At the RPBE on rescaled r²SCAN geometries level, a substrate-free layer, 1.24 nm thick, parallel to the (111) plane of Cu in Fm$\bar{3}$m (6 atomic layers, with 9 O atoms/nm² adsorbed in an ordered layer on the top face, 300 K, current along [1-21]) (remark: not checked against measurements; functionals differ widely on its moments) shows a width-normalised ballistic conductance for a chemical potential shift of -0.2 eV of 12.6 G₀/nm, a width-normalised ballistic conductance for a chemical potential shift of -0.1 eV of 13.6 G₀/nm, a width-normalised ballistic conductance for a chemical potential shift of +0.1 eV of 13.9 G₀/nm and a width-normalised ballistic conductance for a chemical potential shift of +0.2 eV of 15.5 G₀/nm. At the RPBE on rescaled r²SCAN geometries level, a substrate-free layer, 2.97 nm thick, parallel to the (111) plane of CoSi$_{2}$ in Fm$\bar{3}$m (29 atomic layers, both faces Si-terminated and cut 1.53 Å above the next Si layer, 300 K, current along [10-1]) (remark: not checked against measurements) shows a width-normalised ballistic conductance for a chemical potential shift of -0.2 eV of 31.3 G₀/nm, a width-normalised ballistic conductance for a chemical potential shift of -0.1 eV of 29.0 G₀/nm, a width-normalised ballistic conductance for a chemical potential shift of +0.1 eV of 26.5 G₀/nm and a width-normalised ballistic conductance for a chemical potential shift of +0.2 eV of 24.6 G₀/nm. At the r²SCAN level, a substrate-free layer, 1.82 nm thick, parallel to the (110) plane of NiAl in Pm$\bar{3}$m (9 atomic layers, with 8.6 H atoms/nm² adsorbed in an ordered layer on the top face, 300 K, current along [1-10]) (remark: not checked against measurements) shows a width-normalised ballistic conductance for a chemical potential shift of -0.2 eV of 15.6 G₀/nm, a width-normalised ballistic conductance for a chemical potential shift of -0.1 eV of 15.9 G₀/nm, a width-normalised ballistic conductance for a chemical potential shift of +0.1 eV of 17.5 G₀/nm and a width-normalised ballistic conductance for a chemical potential shift of +0.2 eV of 18.0 G₀/nm. At the r²SCAN level, a substrate-free layer, 0.62 nm thick, parallel to the (111) plane of NiSi$_{2}$ in Fm$\bar{3}$m (6 atomic layers, both faces Si-terminated and cut 0.78 Å above the next Ni layer, with 8 Cl atoms/nm² adsorbed in an ordered layer on the top face, 300 K, current along [1-21]) (remark: not checked against measurements) shows a width-normalised ballistic conductance for a chemical potential shift of -0.2 eV of 7.16 G₀/nm, a width-normalised ballistic conductance for a chemical potential shift of -0.1 eV of 7.08 G₀/nm, a width-normalised ballistic conductance for a chemical potential shift of +0.1 eV of 3.74 G₀/nm and a width-normalised ballistic conductance for a chemical potential shift of +0.2 eV of 3.39 G₀/nm. At the PBEsol on rescaled r²SCAN geometries level, a free-standing 1.18 nm thick (001) film of NbAs in I41md (8 atomic layers, unlike faces with the top one Nb-terminated, with 8.3 F atoms/nm² adsorbed in an ordered layer on the top face, 300 K, current along the more conductive in-plane <100> axis) (remark: not checked against measurements) shows a width-normalised ballistic conductance for a chemical potential shift of -0.2 eV of 8.83 G₀/nm, a width-normalised ballistic conductance for a chemical potential shift of -0.1 eV of 8.75 G₀/nm, a width-normalised ballistic conductance for a chemical potential shift of +0.1 eV of 5.71 G₀/nm and a width-normalised ballistic conductance for a chemical potential shift of +0.2 eV of 3.71 G₀/nm. At the RPBE on rescaled r²SCAN geometries level, a substrate-free layer, 0.88 nm thick, parallel to the (111) plane of Rh in Fm$\bar{3}$m (4 atomic layers, 300 K, current along [10-1]) (remark: not checked against measurements) shows a ballistic-limit G/W of 21.2 G₀/nm, a Sharvin conductance per unit cross section G$_{Sh}$/A of 1.84 ×10¹⁵ S/m², a Sharvin conductance per unit area relative to the bulk value of 0.815 and an electrical conductivity normalized to the bulk value for the same constant relaxation time of 0.702. At the PBEsol + non-self-consistent spin-orbit coupling on rescaled r²SCAN geometries level, a free-standing 0.8 nm thick (0001) film of MoP in P-6m2 (5 atomic layers, both faces Mo-terminated, with 5.5 N atoms/nm² adsorbed in an ordered layer on the top face, 300 K, current along [1-100]) (remark: not checked against measurements) shows a width-normalised ballistic conductance for a chemical potential shift of -0.2 eV of 6.27 G₀/nm, a width-normalised ballistic conductance for a chemical potential shift of -0.1 eV of 5.62 G₀/nm, a width-normalised ballistic conductance for a chemical potential shift of +0.1 eV of 5.02 G₀/nm and a width-normalised ballistic conductance for a chemical potential shift of +0.2 eV of 5.34 G₀/nm. At the PBEsol on rescaled r²SCAN geometries level, a substrate-free layer, 0.42 nm thick, parallel to the (0001) plane of VSi$_{2}$ in P6$_{2}$22 (2 atomic layers, 300 K, current along [11-20]) (remark: not checked against measurements) shows a ballistic-limit G/W of 2.50 G₀/nm, a Sharvin conductance per unit cross section G$_{Sh}$/A of 0.460 ×10¹⁵ S/m², a Sharvin conductance per unit area relative to the bulk value of 1.07, an electrical conductivity normalized to the bulk value for the same constant relaxation time of 1.76 and a relative contribution of the higher-conductance spin channel to the ballistic conductance of 50 %. At the PBEsol on rescaled r²SCAN geometries level, a substrate-free layer, 1.13 nm thick, parallel to the (110) plane of Al in Fm$\bar{3}$m (8 atomic layers, 300 K, current along [1-10]) (remark: not checked against measurements) shows a ballistic-limit G/W of 21.0 G₀/nm, a Sharvin conductance per unit cross section G$_{Sh}$/A of 1.43 ×10¹⁵ S/m², a Sharvin conductance per unit area relative to the bulk value of 0.984 and an electrical conductivity normalized to the bulk value for the same constant relaxation time of 0.835. At the RPBE on rescaled r²SCAN geometries level, a substrate-free layer, 0.79 nm thick, parallel to the (101) plane of Al$_{3}$Ti in I4/mmm (D022 structure, 9 atomic layers, both faces Al-terminated and cut 0.87 Å above the next Al layer, 300 K, current along [010]) (remark: not checked against measurements) shows a width-normalised ballistic conductance for a chemical potential shift of -0.2 eV of 6.16 G₀/nm, a width-normalised ballistic conductance for a chemical potential shift of -0.1 eV of 4.75 G₀/nm, a width-normalised ballistic conductance for a chemical potential shift of +0.1 eV of 3.72 G₀/nm and a width-normalised ballistic conductance for a chemical potential shift of +0.2 eV of 3.58 G₀/nm. According to PBEsol + non-self-consistent spin-orbit coupling on rescaled r²SCAN geometries, a free-standing 0.78 nm thick (001) film of MoSi2 in I4/mmm (6 atomic layers, both faces Si-terminated and cut 1.29 Å above the next Mo layer, 300 K, current along [110]) (remark: not checked against measurements; very sensitive to the Fermi level) has a width-normalised ballistic conductance for a chemical potential shift of -0.2 eV of 7.56 G₀/nm, a width-normalised ballistic conductance for a chemical potential shift of -0.1 eV of 5.02 G₀/nm, a width-normalised ballistic conductance for a chemical potential shift of +0.1 eV of 5.93 G₀/nm and a width-normalised ballistic conductance for a chemical potential shift of +0.2 eV of 6.67 G₀/nm. At the RPBE on rescaled r²SCAN geometries level, a substrate-free layer, 0.32 nm thick, parallel to the (001) plane of RhSi in Pnma (4 atomic layers, both faces Si-terminated and cut 0.93 Å above the next Rh layer, 300 K, current along [010]) (remark: not checked against measurements; the relaxation wasn't fully converged; functionals differ widely on its moments) shows a ballistic-limit G/W of 4.39 G₀/nm, a Sharvin conductance per unit cross section G$_{Sh}$/A of 1.05 ×10¹⁵ S/m², a Sharvin conductance per unit area relative to the bulk value of 2.89, an electrical conductivity normalized to the bulk value for the same constant relaxation time of 2.04 and a majority-spin fraction of the ballistic conductance of 47 %. At the r²SCAN level, a substrate-free layer, 3.07 nm thick, parallel to the (111) plane of Al$_{3}$Sc in Pm$\bar{3}$m (13 atomic layers, with 3.5 H atoms/nm² adsorbed in an ordered layer on the top face, 300 K, current along [1-21]) (remark: not checked against measurements) shows a width-normalised ballistic conductance for a chemical potential shift of -0.2 eV of 14.8 G₀/nm, a width-normalised ballistic conductance for a chemical potential shift of -0.1 eV of 13.5 G₀/nm, a width-normalised ballistic conductance for a chemical potential shift of +0.1 eV of 14.7 G₀/nm and a width-normalised ballistic conductance for a chemical potential shift of +0.2 eV of 13.9 G₀/nm. At the r²SCAN level, a free-standing 0.75 nm thick (100) film of RuAl in Pm-3m (5 atomic layers, both faces Al-terminated, with 5.6 N atoms/nm² adsorbed in an ordered layer on the top face, 300 K, current along [011]) (remark: not checked against measurements; the adsorbed layer is unstable against desorbing as molecules) shows a width-normalised ballistic conductance for a chemical potential shift of -0.2 eV of 8.06 G₀/nm, a width-normalised ballistic conductance for a chemical potential shift of -0.1 eV of 7.48 G₀/nm, a width-normalised ballistic conductance for a chemical potential shift of +0.1 eV of 6.24 G₀/nm and a width-normalised ballistic conductance for a chemical potential shift of +0.2 eV of 5.47 G₀/nm. According to PBEsol on rescaled r²SCAN geometries, a substrate-free layer, 0.64 nm thick, parallel to the (001) plane of TiSi$_{2}$ in Fddd (with a the shortest axis and c the longest, 3 atomic layers, with 5.1 F atoms/nm² adsorbed in an ordered layer on the top face, 300 K, current along [1-10]) (remark: not checked against measurements; functionals differ widely on its moments) has a width-normalised ballistic conductance for a chemical potential shift of -0.2 eV of 2.88 G₀/nm, a width-normalised ballistic conductance for a chemical potential shift of -0.1 eV of 3.09 G₀/nm, a width-normalised ballistic conductance for a chemical potential shift of +0.1 eV of 3.72 G₀/nm and a width-normalised ballistic conductance for a chemical potential shift of +0.2 eV of 4.51 G₀/nm. At the PBEsol + non-self-consistent spin-orbit coupling on rescaled r²SCAN geometries level, a substrate-free layer, 0.39 nm thick, parallel to the (100) plane of Ir in Fm$\bar{3}$m (2 atomic layers, 300 K, current along [011]) (remark: not checked against measurements; the relaxation wasn't fully converged; functionals differ widely on its moments) shows a ballistic-limit G/W of 10.3 G₀/nm, a Sharvin conductance per unit cross section G$_{Sh}$/A of 2.08 ×10¹⁵ S/m², a Sharvin conductance per unit area relative to the bulk value of 1.07 and an electrical conductivity normalized to the bulk value for the same constant relaxation time of 0.579. According to r²SCAN, a substrate-free layer, 3.02 nm thick, parallel to the (111) plane of W in Im$\bar{3}$m (33 atomic layers, 300 K, current along [10-1]) (remark: not checked against measurements) has a ballistic-limit G/W of 16.1 G₀/nm, a Sharvin conductance per unit cross section G$_{Sh}$/A of 0.413 ×10¹⁵ S/m², a Sharvin conductance per unit area relative to the bulk value of 0.522 and an electrical conductivity normalized to the bulk value for the same constant relaxation time of 0.273. According to PBEsol, a free-standing 0.8 nm thick (111) film of Co in Fm-3m (4 atomic layers, 300 K, current along [10-1]) (remark: not checked against measurements; a lower magnetic state may have been missed) has a ballistic-limit G/W of 13.2 G₀/nm, a Sharvin conductance per unit cross section G$_{Sh}$/A of 1.28 ×10¹⁵ S/m², a Sharvin conductance per unit area relative to the bulk value of 0.768, an electrical conductivity normalized to the bulk value for the same constant relaxation time of 0.892 and a majority-spin fraction of the ballistic conductance of 43 %. At the r²SCAN level, a substrate-free layer, 0.67 nm thick, parallel to the (100) plane of Mo$_{3}$Si in Pm$\bar{3}$n (5 atomic layers, both faces Mo/Si-terminated, 300 K, current along the more conductive in-plane <100> axis) (remark: not checked against measurements) shows a ballistic-limit G/W of 7.84 G₀/nm, a Sharvin conductance per unit cross section G$_{Sh}$/A of 0.903 ×10¹⁵ S/m², a Sharvin conductance per unit area relative to the bulk value of 1.09 and an electrical conductivity normalized to the bulk value for the same constant relaxation time of 0.947. At the PBEsol on rescaled r²SCAN geometries level, a free-standing 0.77 nm thick (100) film of NiSi in Pnma (12 atomic layers, both faces Si-terminated and cut 0.87 Å above the next Ni layer, 300 K, current along [010]) (remark: not checked against measurements) shows a width-normalised ballistic conductance for a chemical potential shift of -0.2 eV of 7.93 G₀/nm, a width-normalised ballistic conductance for a chemical potential shift of -0.1 eV of 6.97 G₀/nm, a width-normalised ballistic conductance for a chemical potential shift of +0.1 eV of 6.12 G₀/nm and a width-normalised ballistic conductance for a chemical potential shift of +0.2 eV of 5.96 G₀/nm. At the r²SCAN level, a substrate-free layer, 0.24 nm thick, parallel to the (111) plane of Au in Fm$\bar{3}$m (1 atomic layer, 300 K, current along [10-1]) (remark: not checked against measurements) shows a ballistic-limit G/W of 3.11 G₀/nm, a Sharvin conductance per unit cross section G$_{Sh}$/A of 1.01 ×10¹⁵ S/m², a Sharvin conductance per unit area relative to the bulk value of 1.12 and an electrical conductivity normalized to the bulk value for the same constant relaxation time of 1.28. At the PBEsol on rescaled r²SCAN geometries level, a substrate-free layer, 0.94 nm thick, parallel to the (110) plane of Nb in Im$\bar{3}$m (4 atomic layers, 300 K, current along [001]) (remark: not checked against measurements) shows a width-normalised ballistic conductance for a chemical potential shift of -0.2 eV of 21.4 G₀/nm, a width-normalised ballistic conductance for a chemical potential shift of -0.1 eV of 21.3 G₀/nm, a width-normalised ballistic conductance for a chemical potential shift of +0.1 eV of 19.1 G₀/nm and a width-normalised ballistic conductance for a chemical potential shift of +0.2 eV of 17.8 G₀/nm. According to PBEsol on rescaled r²SCAN geometries, a substrate-free layer, 2.99 nm thick, parallel to the (110) plane of TiN in Fm$\bar{3}$m (20 atomic layers, 300 K, current along [001]) (remark: not checked against measurements) has a ballistic-limit G/W of 39.2 G₀/nm, a Sharvin conductance per unit cross section G$_{Sh}$/A of 1.02 ×10¹⁵ S/m², a Sharvin conductance per unit area relative to the bulk value of 0.900 and an electrical conductivity normalized to the bulk value for the same constant relaxation time of 0.798. At the r²SCAN level, a free-standing 1.15 nm thick (111) film of Ta in Im-3m (12 atomic layers, 300 K, current along [10-1]) (remark: not checked against measurements; magnetic here, unlike the bulk, perhaps spuriously; functionals differ widely on its moments) shows a width-normalised ballistic conductance for a chemical potential shift of -0.2 eV of 9.52 G₀/nm, a width-normalised ballistic conductance for a chemical potential shift of -0.1 eV of 7.74 G₀/nm, a width-normalised ballistic conductance for a chemical potential shift of +0.1 eV of 5.50 G₀/nm and a width-normalised ballistic conductance for a chemical potential shift of +0.2 eV of 6.35 G₀/nm. According to r²SCAN on rescaled PBEsol geometries, a free-standing 0.8 nm thick (110) film of CoAl in Pm-3m (4 atomic layers, with 8.9 Cl atoms/nm² adsorbed in an ordered layer on the top face, 300 K, current along [1-10]) (remark: not checked against measurements; the adsorbed atoms are so close that they probably repel and overlap) has a width-normalised ballistic conductance for a chemical potential shift of -0.2 eV of 4.72 G₀/nm, a width-normalised ballistic conductance for a chemical potential shift of -0.1 eV of 4.53 G₀/nm, a width-normalised ballistic conductance for a chemical potential shift of +0.1 eV of 3.49 G₀/nm and a width-normalised ballistic conductance for a chemical potential shift of +0.2 eV of 2.93 G₀/nm. According to r²SCAN, a substrate-free layer, 1.9 nm thick, parallel to the (100) plane of RuSi in Pm$\bar{3}$m (13 atomic layers, both faces Si-terminated, 300 K, current along [011]) (remark: not checked against measurements) has a ballistic-limit G/W of 15.1 G₀/nm, a Sharvin conductance per unit cross section G$_{Sh}$/A of 0.617 ×10¹⁵ S/m², a Sharvin conductance per unit area relative to the bulk value of 1.43 and an electrical conductivity normalized to the bulk value for the same constant relaxation time of 0.766. According to PBEsol + non-self-consistent spin-orbit coupling on rescaled r²SCAN geometries, a free-standing 1.06 nm thick (110) film of IrAl in Pm-3m (5 atomic layers, with 7.9 Cl atoms/nm² adsorbed in an ordered layer on the top face, 300 K, current along [1-10]) (remark: not checked against measurements; the adsorbed atoms are so close that they probably repel and overlap) has a width-normalised ballistic conductance for a chemical potential shift of -0.2 eV of 4.97 G₀/nm, a width-normalised ballistic conductance for a chemical potential shift of -0.1 eV of 5.07 G₀/nm, a width-normalised ballistic conductance for a chemical potential shift of +0.1 eV of 4.31 G₀/nm and a width-normalised ballistic conductance for a chemical potential shift of +0.2 eV of 3.83 G₀/nm. At the PBEsol + non-self-consistent spin-orbit coupling on rescaled r²SCAN geometries level, a free-standing 4.97 nm thick (0001) film of Os in P63/mmc (23 atomic layers, 300 K, current along [11-20]) (remark: not checked against measurements) shows a ballistic-limit G/W of 74.5 G₀/nm, a Sharvin conductance per unit cross section G$_{Sh}$/A of 1.17 ×10¹⁵ S/m², a Sharvin conductance per unit area relative to the bulk value of 1.03 and an electrical conductivity normalized to the bulk value for the same constant relaxation time of 0.971. At the r²SCAN level, a free-standing 3.08 nm thick (100) film of Ag in Fm-3m (15 atomic layers, 300 K, current along [001]) (remark: not checked against measurements) shows a width-normalised ballistic conductance for a chemical potential shift of -0.2 eV of 32.1 G₀/nm, a width-normalised ballistic conductance for a chemical potential shift of -0.1 eV of 32.4 G₀/nm, a width-normalised ballistic conductance for a chemical potential shift of +0.1 eV of 32.0 G₀/nm and a width-normalised ballistic conductance for a chemical potential shift of +0.2 eV of 32.5 G₀/nm. At the r²SCAN level, a free-standing 0.64 nm thick (0001) film of Ru in P63/mmc (3 atomic layers, with 7.9 H atoms/nm² adsorbed in an ordered layer on the top face, 300 K, current along [11-20]) (remark: not checked against measurements) shows a width-normalised ballistic conductance for a chemical potential shift of -0.2 eV of 10.6 G₀/nm, a width-normalised ballistic conductance for a chemical potential shift of -0.1 eV of 11.2 G₀/nm, a width-normalised ballistic conductance for a chemical potential shift of +0.1 eV of 12.0 G₀/nm and a width-normalised ballistic conductance for a chemical potential shift of +0.2 eV of 12.4 G₀/nm. According to PBEsol on rescaled r²SCAN geometries, a substrate-free layer, 0.18 nm thick, parallel to the (010) plane of TiSi in Pnma (1 atomic layer, 300 K, current along [100]) (remark: not checked against measurements; partly reconstructed from the ideal cut; functionals differ widely on its moments; gapped, so only thermal carriers conduct and the value is very unsure) has a ballistic-limit G/W of 0.0341 G₀/nm, a Sharvin conductance per unit cross section G$_{Sh}$/A of 0.0146 ×10¹⁵ S/m², a Sharvin conductance per unit area relative to the bulk value of 0.0577 and an electrical conductivity normalized to the bulk value for the same constant relaxation time of 0.0233. According to r²SCAN, a substrate-free layer, 0.56 nm thick, parallel to the (10$\bar{1}$0) plane of Pd$_{2}$Si in P$\bar{6}$2m (7 atomic layers, both faces Pd-terminated and cut 0.34 Å above the next Si layer, 300 K, current along [1-210]) (remark: not checked against measurements) has a ballistic-limit G/W of 2.62 G₀/nm, a Sharvin conductance per unit cross section G$_{Sh}$/A of 0.361 ×10¹⁵ S/m², a Sharvin conductance per unit area relative to the bulk value of 1.01 and an electrical conductivity normalized to the bulk value for the same constant relaxation time of 0.671.